## Li2CeN2 in P-3m1, C substituting for N, 1 in 12
GGA-PBEsol results
unit-cell parameter a: 3.567 Å
c-axis length: 5.418 Å
average bond length at the dopant site (7 nearest neighbors): 2.334 Å
volume change per atom: 0.924 %

## GeI2 in No. 166, Te replacing I (site 2 of 3), 4.17% Te substitution
rev-vdW-DF2 results
unit-cell parameter a: 4.209 Å
c-axis length: 20.80 Å
average bond length at the dopant site (3 nearest neighbors): 2.857 Å
volume change per atom: -1.116 %

## Ba3Mg2Zn in P4/mmm, Ga substituting for Zn, 1 in 4
r²SCAN results
unit-cell parameter a: 4.191 Å
c-axis length: 13.31 Å
average bond length at the dopant site (8 nearest neighbors): 3.530 Å
volume change per atom: -0.008 %

## Fe3ZnC in Pm-3m
r²SCAN results
unit-cell parameter a: 3.818 Å

## alpha-KB3H8, Ga replacing B (4-fold site), 1/12 substitution
HSE results
unit-cell parameter a: 5.280 Å
b: 8.061 Å
c-axis length: 6.162 Å
average bond length at the dopant site (2 nearest neighbors): 1.552 Å
volume change per atom: 6.204 %

## wolframite InTaO4 in P2/c, Sc substituting for In, 1 in 4
HSE results
unit-cell parameter a: 4.834 Å
b: 5.777 Å
c-axis length: 5.155 Å
average bond length at the dopant site (6 nearest neighbors): 2.135 Å
volume change per atom: -0.842 %

## Cu2MgO4 in No. 141
r²SCAN results
unit-cell parameter a: 5.409 Å
c-axis length: 10.76 Å

## AlZnFe2 in No. 123
GGA-PBEsol results
unit-cell parameter a: 3.624 Å
c-axis length: 3.684 Å

## GaPdRh in No. 107
r²SCAN results
unit-cell parameter a: 2.911 Å
c-axis length: 10.00 Å
ρ: 10.94 g cm⁻³
average nearest-neighbor distance ⟨dNN⟩: 2.549 Å
min. internuclear distance: 2.522 Å

## VTi2C3 in No. 139
r²SCAN results
unit-cell parameter a: 3.020 Å
c-axis length: 12.76 Å

## In5NiRh4 in No. 123
r²SCAN results
unit-cell parameter a: 3.153 Å
c-axis length: 16.30 Å
ρ: 10.71 g cm⁻³
average nearest-neighbor distance ⟨dNN⟩: 2.750 Å
min. internuclear distance: 2.709 Å

## Ti2O3 in No. 71
r²SCAN results
unit-cell parameter a: 2.960 Å
b: 3.949 Å
c-axis length: 8.985 Å